First-principles data

product complex of the gas-phase protolysis NiCp2 + CH3CH2OH → Ni(CH3CH2O)Cp + CpH, spin multiplicity 3 by PW6B95-D3(BJ)//ωB97X-D3(BJ) (remark: not checked against measurements) → enthalpy change from the free reactants at 298 K 63.1 kJ/mol
beta-Ga2O3 (space group C2/m), Au on Ga's site, charge +1, spin 1/2, on the Ga site with 6 O at a mean 2.00 Å, about C1 symmetry, nucleus: O with 3 Ga at 1.87 to 2.05 Å and 1 Au at 2.25 Å, 2.25 Å from the atom with the most spin by r2SCAN on HSE06 geometries → quadrupolar coupling constant χ of oxygen-17 -1.90 MHz, local spin population from Voronoi analysis 0.195 electrons
Cl2/Ni(111), clean surface, coverage 1.20 per nm², reacted: split into 2 × Cl (on Ni), 1 Cl-Cl bond opened by r2SCAN+rVV10 (remark: this method missed its lab check) → adsorption energy with surface reaction, referenced to the gas-phase molecule (exothermic negative) -5.16 eV
Ca-Ti co-doped wurtzite Al0.67Sc0.33N with 2.08% Ca and 2.08% Ti on the cation sites, fully relaxed, one Al30Sc16TiCaN48 SQS, uniform switching through the layered hexagonal (P6_3/mmc) structure by r2SCAN meta-GGA (remark: the same calculation in r2SCAN+rVV10 missed its lab check; real films switch at far lower fields) → intrinsic switching field from the maximum slope of the energy path, forward 12.7 MV/cm, backward-switching intrinsic Ec, from the steepest gradient of the energy–polarization path 12.2 MV/cm
C (space group Fd-3m), Be on C's site next to N on C's site, charge +1, spin 1, about C3v symmetry, nucleus: C with 4 C at 1.53 to 1.55 Å, 2.42 Å from the atom with the most spin, mean of 3 alike by HSE06 hybrid DFT → smallest-magnitude principal component of the carbon-13 HFC tensor 3.65 MHz, middle principal component of the carbon-13 HFC tensor (ordered by magnitude) 3.72 MHz, largest-magnitude principal component of the carbon-13 HFC tensor 10.3 MHz, core spin-polarisation contribution to the ¹³C Fermi contact term -2.36 MHz
amorphous InGaZnO_x (In/Ga/Zn molar ratio 1/4/1), O atom (bonded to 1 In, 1 Ga and 2 Zn; 3.07 Å from the defect) at interstitial H (charge -1; as H on metal; nearest metals In at 1.7 Å, Ga at 2.6 Å, In at 2.7 Å, Ga at 2.8 Å and Zn at 2.8 Å) by r2SCAN meta-GGA (remark: such values missed their lab check; a learned potential made the glass; usually not the lowest form at this charge) → C_Q(¹⁷O) 3.46 MHz, electric field gradient asymmetry parameter 0.58
Pt(111), with a quarter layer of O in fcc hollows (2×2), Ru atom (in C8H10O2Ru; bonded to 6 C, and to O of the surface) of the adsorbed product of the step Ru(dmbd)(CO)3 → Ru(dmbd)(CO)2* + CO* (dmbd = 2,3-dimethylbutadiene), coverage 0.94 per nm² by PBEsol ΔSCF on r2SCAN+rVV10 geometries (remark: its lab check passed, but had no case like this; the program warned about the relaxation's electronic state; its calibration, in a metal, may not carry over; the product may have lower forms; less sure for a transition metal in a compound) → Ru 3d5/2 BE (vs. EF, one-point calibration to experiment) 280.44 eV
unmodified AlN (10-10) surface, ordered monolayer of the carboxylic acid C12H24O2 (R-COOH → RCOO* + H*, R = undecyl, H* on a surface anion), molecular coverage 3.24 nm⁻², 1 per periodic cell by BEEF-vdW on rev-vdW-DF2 geometries (remark: not checked against measurements) → reaction energy per molecule relative to the uncoated surface and gas-phase molecules (negative = favorable) -5.06 eV
aqueous HF2⁻ etching of the ring Si–Si bond SiH(OH)-SiH2 in SiH(OH)(SiH2)5, a cluster model of a-Si, plus 3 explicit H2O, etchant conc. 1 M, proceeding associatively by ωB97M-V/C-PCM//B3LYP-D4 (remark: this method missed its lab check) → free energy of activation ΔG_act (25 °C, max. rise from reactants or any prior minimum) 51.4 kJ/mol, log10 k (Eyring, per bond, k in s⁻¹, 25 °C, 1 M etchant) 3.8
3C-SiC, magnesium dopant on a silicon site, 3C polytype, charge -1, spin 1/2, about C3v symmetry, nucleus: Si with 4 C at 1.88 to 1.89 Å, 3.38 Å from the atom with the most spin, mean of 3 alike by r2SCAN on HSE06 geometries → local spin population from Voronoi analysis -0.002 electrons
0.25 ML O(fcc)/Ir(111)-(2×2), intact adsorbed MoCl5, surface concentration Γ = 0.98 nm⁻² by r2SCAN on r2SCAN+rVV10 geometries (remark: may be in another magnetic state; at best metastable, as a reacted form is lower; a bond of the surface opens) → Φ_(surface+adsorbate) 6.13 eV
H2O2-mediated cleavage of the Ti–N bond in aqueous solution (O–O bond preserved, oxidised titanium nitride surface modelled as a Ti(OH)3-NH2 cluster), extra explicit waters: 3, etchant: 1 M, path: new group binds to the metal first by ωB97M-V/SMD//B3LYP-D4 (remark: this method missed its lab check; the change with temperature is unreliable; the metal has fewer neighbors than in many solids, so may react far more easily than its film; the metal may hold too few waters; ωB97M-V's barriers on metals are below measured ones) → free energy of activation ΔG_act (80 °C, max. rise from reactants or any prior minimum) 40.8 kJ/mol, log10 k (Eyring, per bond, k in s⁻¹, 80 °C, 1 M etchant) 6.8
rhombohedral AlF3, interstitial manganese atom by HSE06 hybrid DFT (remark: a lower state may be missing; less sure for a partly filled d or f shell; a charge may not be stable; the carriers may be the host's own; the host's gap may be too narrow; the guest may have taken a host atom's site; this method missed its lab check) → transition level ε(+4/+3) measured from the VBM 0.12 eV, transition level ε(+4/+3) measured down from the CBM 10.42 eV
In/Lu co-substituted AlN in the layered hexagonal phase, kept flat, with cation-site fractions of 4.17% and 4.17%, respectively, zero stress, one Al44In2Lu2N48 special quasirandom structure (SQS) by r2SCAN+rVV10 → ECN of Al 4.6, average bond distance of Al to its bonded neighbors 1.952 angstrom, ECN of In 4.9, average bond distance of In to its bonded neighbors 2.143 angstrom, ECN of Lu 4.9, average bond distance of Lu to its bonded neighbors 2.159 angstrom
gas-phase ligand-exchange reaction Mo(CH2CHCH2)4 + Si2H6 → MoH(CH2CHCH2)3 + CH2CHCH2SiH2SiH3 by PW6B95-D3(BJ)//ωB97X-D3(BJ) (remark: not checked against measurements; part of the path wasn't followed, so the barrier may be higher) → Δ‡H at 298 K (singlet PES, referenced to separated reactants) 117.8 kJ/mol
wurtzite GaN (space group P63mc), interstitial Au, charge 0, spin 1/2, about C1 symmetry by HSE06 hybrid DFT → net spin magnetization summed over all Au sites 0.01 electrons, net spin magnetization summed over all Ga sites 0.52 electrons, net spin magnetization summed over all N sites 0.47 electrons